Calculated properties

clean (0001) facet of Ru, reaction Ru(PhEt)(Et-chd) → Ru(PhEt)* + Et-chd* (Ru(PhEt)(Et-chd) = (1-ethyl-1,4-cyclohexadiene)(ethylbenzene)ruthenium) at a full inhibitor layer of butanal (bound by butanal → C4H7O* + ½ H2; 3.8 per nm²), 1.57 nm² cell, gas at 10 Pa by transition-state theory on r²SCAN+rVV10 (remark: not checked against measurements; a surface atom is drawn up, over an unknown barrier; from a constrained structure, not a true saddle; its electronic state is in doubt; the inhibitors move aside, over an unknown barrier; with estimated vibrations) -> log10 of the prefactor of the reaction from the adsorbed state in s⁻¹ at 250 °C 15.0, log k (base 10, k in s⁻¹) for the surface reaction from the adsorbed state at 250 °C -36.9
amorphous SiO₂ with 4.1×10¹⁴ OH/cm², reaction BuNH2 → C4H10N* + H* (by N-H scission, opening one of the surface's Si-O bonds; BuNH2 = butylamine), 1.45 nm² cell, gas at 10 Pa by transition-state theory on r²SCAN+rVV10 (remark: this method missed its lab check on sticking probabilities; one patch of a glass that a learned potential made; the slab has a lower form; with estimated vibrations) -> log10 of the prefactor of the reaction from the adsorbed state in s⁻¹ at 250 °C 12.5, log k (base 10, k in s⁻¹) for the surface reaction from the adsorbed state at 250 °C -2.2
a-Si₃N₄ with 4.3 NH₂/nm² and 4.3 NH/nm², reaction N-[C3H7Cl2Si]* + MoO2Cl2 → N-MoOCl2(O[C3H7Cl2Si])* at a full inhibitor layer of trichloro(propyl)silane (bound by Si(nPr)Cl3 + H* → SiC3H7Cl2* + HCl; 2.6 per nm²), 1.16 nm² cell, gas at 10 Pa by transition-state theory on r²SCAN+rVV10 (remark: not checked against measurements; its edge-sharing tetrahedra may be unusually reactive; one patch of a glass that a learned potential made; the slab has a lower form; the top may be a constrained point on the way into the layer; with estimated vibrations) -> log10 of the prefactor of the reaction from the adsorbed state in s⁻¹ at 400 °C 12.4, log k (base 10, k in s⁻¹) for the surface reaction from the adsorbed state at 400 °C -4.8
amorphous HfO₂ with 6.7×10¹⁴ OH/cm², reaction C4H12NSi* + H2 → C4H13NSi + H* at a full inhibitor layer of bis(dimethylamino)dimethylsilane (bound by SiMe2(NMe2)2 + H* → SiC4H12N* + C2H7N; 1.7 per nm²), 1.19 nm² cell, gas at 10 Pa by transition-state theory on r²SCAN+rVV10 (remark: this method missed its lab check on layers' densities and losses; from a constrained structure, not a true saddle; one patch of a glass that a learned potential made; with estimated vibrations) -> log10 of the prefactor of the reaction from the adsorbed state in s⁻¹ at 250 °C 8.8, log k (base 10, k in s⁻¹) for the surface reaction from the adsorbed state at 250 °C -16.6
clean TiN (100) facet, reaction Ru(tmm)(CO)3 → Ru(tmm)(CO)2* + CO* (Ru(tmm)(CO)3 = tricarbonyl(trimethylenemethane)ruthenium) at a full inhibitor layer of butanethiol (bound by BuSH → C4H9S* + ½ H2; 5.6 per nm²), 1.78 nm² cell, gas at 10 Pa by transition-state theory on r²SCAN+rVV10 (remark: not checked against measurements; from a constrained structure, not a true saddle; its electronic state is in doubt; the inhibitors move aside, over an unknown barrier; the reference layer relaxed to a lower form; with estimated vibrations) -> log10 of the prefactor of the reaction from the adsorbed state in s⁻¹ at 250 °C 11.3, log k (base 10, k in s⁻¹) for the surface reaction from the adsorbed state at 250 °C -44.1
clean (110) facet of W, reaction [C2H5S]* + Mo(CO)6 → [C2H5S]Mo(CO)5* + CO at a full inhibitor layer of ethanethiol (bound by EtSH → C2H5S* + ½ H2; 6.1 per nm²), 1.48 nm² cell, gas at 10 Pa by transition-state theory on r²SCAN+rVV10 (remark: not checked against measurements; from a constrained structure, not a true saddle; with estimated vibrations) -> log10 of the prefactor of the reaction from the adsorbed state in s⁻¹ at 250 °C 10.0, log k (base 10, k in s⁻¹) for the surface reaction from the adsorbed state at 250 °C -32.2
clean (110) facet of Mo, reaction [C4H7O]* + Hf(NMe2)4 → NMe2* + [C4H7O]Hf(NMe2)3* (Hf(NMe2)4 = tetrakis(dimethylamido)hafnium) at a full inhibitor layer of butanal (bound by butanal → C4H7O* + ½ H2; 5.9 per nm²), less one molecule per cell,, 1.54 nm² cell, gas at 10 Pa by transition-state theory on r²SCAN+rVV10 (remark: not checked against measurements; from a constrained structure, not a true saddle; with estimated vibrations) -> log10 of the prefactor of the reaction from the adsorbed state in s⁻¹ at 250 °C 9.1, log k (base 10, k in s⁻¹) for the surface reaction from the adsorbed state at 250 °C -27.1